DFT results

rhombohedral sodium lanthanum oxide [R3̄m] / r²SCAN / elastic shear modulus: 28 GPa / elastic modulus: 77 GPa
monoclinic Sr₃LuHfO₅N [Cc] / r²SCAN / elastic shear modulus: 58 GPa / elastic modulus: 147 GPa
La6NbO12 [R-3] / GGA-PBEsol / elastic shear modulus: 45 GPa / elastic modulus: 122 GPa
AgCoP2S6 [C2] / r2SCAN+rVV10 / elastic shear modulus: 21 GPa / elastic modulus: 52 GPa
trigonal NaLiSiB₃ [P3̄m1] / r²SCAN / elastic shear modulus: 22 GPa / elastic modulus: 58 GPa
cubic NdEuNi₄ [F4̄3m] / r²SCAN / elastic shear modulus: 38 GPa / elastic modulus: 102 GPa
triclinic Li₅Mo₃O₁₂ [P1̄] / r2SCAN+U / elastic shear modulus: 13 GPa / elastic modulus: 35 GPa
tetragonal Cs₂Li₂Ba₂MgF₁₀ [I4/mmm] / r2SCAN+rVV10 / elastic shear modulus: 26 GPa / elastic modulus: 67 GPa
monoclinic Pd₅Ge₃ [C2/c] / r²SCAN / elastic shear modulus: 35 GPa / elastic modulus: 96 GPa
α-diarsenic triselenide / r2SCAN+D4 / elastic shear modulus: 12 GPa / elastic modulus: 30 GPa; vs experimental value: As2Se3 (amorphous): shear modulus 8 GPa, Young's modulus 17.39 GPa
orthorhombic Na₄Zn₃S₅ [Pnma] / r²SCAN / elastic shear modulus: 26 GPa / elastic modulus: 67 GPa
rhombohedral Na₇O₃(OH) [R3m] / r2SCAN+rVV10 / elastic shear modulus: 23 GPa / elastic modulus: 59 GPa
orthorhombic palladium monogermanide / r²SCAN / elastic shear modulus: 53 GPa / elastic modulus: 141 GPa
triclinic RbMo₂O₄ [P1̄] / r²SCAN / elastic shear modulus: 41 GPa / elastic modulus: 107 GPa
monoclinic Rb₄NaVWO₄F₈ [P2₁/m] / r2SCAN+rVV10 / elastic shear modulus: 22 GPa / elastic modulus: 56 GPa
rhombohedral SrSnS₂ [R3̄m] / r2SCAN+rVV10 / elastic shear modulus: 32 GPa / elastic modulus: 80 GPa
Ca3CdZnAs2Se2 [R3m] / r2SCAN+rVV10 / elastic shear modulus: 35 GPa / elastic modulus: 88 GPa
tetragonal Ba₄Sb₂O [I4mm] / r²SCAN / elastic shear modulus: 21 GPa / elastic modulus: 52 GPa
tetragonal Na₄Rh₂As₄H [P4/mnc] / r2SCAN+rVV10 / elastic shear modulus: 48 GPa / elastic modulus: 119 GPa
monoclinic CrSb₂O₆ [C2/c] / r2SCAN+U / elastic shear modulus: 97 GPa / elastic modulus: 244 GPa
trigonal Ba₂Mg₂Zn₂B₃As₄N₃ [P321] / r²SCAN / elastic shear modulus: 41 GPa / elastic modulus: 97 GPa
cubic TiCoPo [F4̄3m] / r²SCAN / elastic shear modulus: 39 GPa / elastic modulus: 103 GPa
orthorhombic W₂O₃(PO₄)₂ [Pnma] / r2SCAN+U / elastic shear modulus: 36 GPa / elastic modulus: 92 GPa
orthorhombic Sr₂SnSe₅ [P2₁2₁2] / r2SCAN+rVV10 / elastic shear modulus: 25 GPa / elastic modulus: 61 GPa